| crystal | system | method | remark | result |
|---|---|---|---|---|
| Pt segregant at the Ta-terminated Cu(111)/WC-type TaN(0001) coincidence interface | one solute atom per 0.66 nm², matched at 4:3 surface cells, rotated by 30°, TaN strained by -0.6% and -0.6% | r²SCAN | not checked against measurements; an idealized interface, with no sites tried inside the TaN; the host has moments that may be an artifact; the conductor would break within itself first | free-surface segregation energy from a substitutional site in bulk Cu (negative if bound) (solute on the TaN fracture surface) -0.97 eV |
| Na at the Σ3 symmetric tilt boundary with (111) boundary plane and [11̄0] tilt axis in fcc Cu | one solute atom per 0.66 nm² | r²SCAN | not checked against measurements | free-surface segregation energy from a substitutional site in bulk Cu (negative if bound) (solute left where the cleavage finds it) -1.99 eV |